W(110) (clean) vs. a-SiO2 (4.1 OH nm⁻²), initial uptake of tetrakis(dimethylamido)zirconium with no inhibitor, precursor at 10 Pa; transition-state theory on optB88-vdW//r2SCAN+rVV10 (no better than guessing on published processes) (remark: r2SCAN+rVV10 missed its lab check on sticking probabilities; first steps on ideal surfaces, not a film's selectivity; one patch of a glass that a learned potential made; the slab has a lower form; this approach missed its lab check on selectivity; uptake on SiO2 may be too high; uptake on W(110) may be too high); log10 of the W(110)/SiO2 uptake rate ratio at 150 °C 0.0; log10 of the W(110)/SiO2 uptake rate ratio at 250 °C 0.0; log10 of the W(110)/SiO2 uptake rate ratio at 350 °C 0.0